At the TM level, the (001) surface of Ti4VN4 (I4/m) (6.3 Å film) shows a D(E) averaged from about 0.2 eV below to about 0.2 eV above E$_{F}$ of 0.472 states/eV per atom, a near-E$_{F}$ spin polarization of 18.67 % and a largest single-site spin moment (m$_{max}$) of 1.224 μB.
According to r2SCAN meta-GGA, the (10-11) surface of LaMn6Sn4Ge2 (P6/mmm) (12.2 Å film) has a D(E) averaged from about 0.2 eV below to about 0.2 eV above E$_{F}$ of 0.583 states/eV per atom, a near-E$_{F}$ spin polarization of -26.07 % and a largest single-site spin moment (m$_{max}$) of 4.236 μB.
According to HSE06 hybrid DFT, a (001)-oriented film of GeTe$_{4}$Y$_{5}$ (about 9 Å thick, with Lu for the outermost Y) has a D(E) averaged from about 0.2 eV below to about 0.2 eV above E$_{F}$ of 0.356 states/eV per atom.
According to DFT (PBEsol), the (110) surface plane of Ni$_{4}$Pd (I4/m) (8.0 Å film) has a D(E) averaged from about 0.2 eV below to about 0.2 eV above E$_{F}$ of 1.746 states/eV per atom, a near-E$_{F}$ spin polarization of -78.25 % and a largest single-site spin moment (m$_{max}$) of 0.806 μB.
At the HSE06 hybrid DFT level, the (100) surface of ScMn2Al5 (I4/mmm) (9.8 Å film) shows a D(E) averaged from about 0.2 eV below to about 0.2 eV above E$_{F}$ of 0.352 states/eV per atom, a near-E$_{F}$ spin polarization of -7.75 % and a largest single-site spin moment (m$_{max}$) of 4.218 μB.
According to r2SCAN meta-GGA, a (001) film of HfCrP (about 8 Å thick, with Zr for the outermost Hf) has a D(E) averaged from about 0.2 eV below to about 0.2 eV above E$_{F}$ of 0.623 states/eV per atom.
At the HSE12s level, the (101) surface plane of Ge$_{3}$La$_{2}$O$_{2}$Sc$_{4}$ (I4/mmm) (8.4 Å film) shows a D(E) averaged from about 0.2 eV below to about 0.2 eV above E$_{F}$ of 0.468 states/eV per atom.
According to HSE06 hybrid DFT, RuTi$_{3}$ (Cmcm) has a D(E) averaged from about 0.2 eV below to about 0.2 eV above E$_{F}$ of 0.650 states/eV per atom.
According to vdW-DF2, the (101) surface plane of BaCaSb (P4/nmm) (12.9 Å film) has a D(E) averaged from about 0.2 eV below to about 0.2 eV above E$_{F}$ of 1.019 states/eV per atom.
According to HSE12s, the (100) surface plane of AlCu$_{5}$Zn$_{2}$ (I4/mmm) (3.7 Å film) (remark: doubtful) has a D(E) averaged from about 0.2 eV below to about 0.2 eV above E$_{F}$ of 0.227 states/eV per atom.
According to DFT-LDA, a (101)-oriented film of As$_{2}$BaRu$_{2}$ (about 8 Å thick (on the ordered crystal's own axes)) has a D(E) averaged from about 0.2 eV below to about 0.2 eV above E$_{F}$ of 0.964 states/eV per atom.
At the r2SCAN+rVV10 level, Ni$_{2}$Ti$_{3}$W (P4/mmm) shows a D(E) averaged from about 0.2 eV below to about 0.2 eV above E$_{F}$ of 1.070 states/eV per atom.
At the r2SCAN meta-GGA level, Ga$_{2}$Rh$_{2}$Sr (P4/nmm) shows a D(E) averaged from about 0.2 eV below to about 0.2 eV above E$_{F}$ of 0.402 states/eV per atom.
According to DFT (PBEsol), the (001) surface of ZrTiSi (I4/mmm) (7.3 Å film) has a D(E) averaged from about 0.2 eV below to about 0.2 eV above E$_{F}$ of 1.200 states/eV per atom.
At the r2SCAN meta-GGA level, a (0001)-oriented film of AuCo$_{2}$Sc$_{4}$ (about 14 Å thick (on the ordered crystal's own axes), with Ti for the outermost Sc) (remark: doubtful: the run may have ended in a false, metastable or unconverged electronic or spin state) shows a D(E) averaged from about 0.2 eV below to about 0.2 eV above E$_{F}$ of 0.478 states/eV per atom, a near-E$_{F}$ spin polarization of 3.20 % and a largest single-site spin moment (m$_{max}$) of 1.590 μB.
According to r2SCAN meta-GGA, the (110) surface plane of MoNiTi$_{2}$ (P4/mmm) (6.6 Å film) has a D(E) averaged from about 0.2 eV below to about 0.2 eV above E$_{F}$ of 1.104 states/eV per atom.